First-principles data

compound	symmetry	system	method	result
ordered CsBaP0.5As0.5	P4mm	-	DFT-r2SCAN	G_H 5.46 GPa; Hill-averaged Young's modulus 14.65 GPa; C11 27.86 GPa; C12 4.73 GPa; C13 11.75 GPa
Sr2OsBiO6	R-3	on the lattice of Ba2OsBiO6	DFT-r2SCAN	G_H 40.21 GPa; Hill-averaged Young's modulus 106.9 GPa; C11 177.0 GPa; C12 83.49 GPa; C13 65.24 GPa; C33 158.6 GPa